HSE06//r²SCAN+rVV10 run on 4H-SiC(0001), with one H on each top Si atom, after adsorbing 6.1 O per nm², removal of one surface atom as SiO(g), cell area 0.98 nm² (remark: not checked against measurements; a rebuilt layer, which a real surface needn't reach; an upper bound; on the hexagonally stacked one of this polytype's two terraces; this coverage is unstable against its neighbours, or a lower structure was missed) finished: removal energy of the most easily removed site found, with surface species providing any ligands = 9.50 eV